Calculated properties

| compound | symmetry | functional | calculated band gap with spin-orbit coupling [eV] |
|---|---|---|---|
| Ca2Ir2InAl3 | Cm | r²SCAN | 0.00 |
| monoclinic Ag3SbTe4 | C2/m | HSE06 | 0.00 |
| BaPdAgSb2 | I-4m2 | r2SCAN+rVV10 | 0.00 |
| tetragonal Sr2Mg4Au3In | P-4m2 | r²SCAN | 0.00 |
| orthorhombic CsYbGeTe3 | Cmcm | r2SCAN+rVV10 | 0.00 |
| orthorhombic Pt3Cu | Cmmm | r²SCAN | 0.00 |
| Y4Sn3 | I-43d | r²SCAN | 0.00 |
| triclinic Ca10Al3Ti4Ta3Si10O50 | P-1 | HSE06 | 4.62 |
| tetragonal PtCuAgAu | P4mm | r²SCAN | 0.00 |
| tetragonal LaIrPH | P4/nmm | r²SCAN | 0.00 |
| Sr6PdAu | R-3 | r²SCAN | 0.00 |
| hexagonal YbPd2Al3 | P6/mmm | r²SCAN | 0.00 |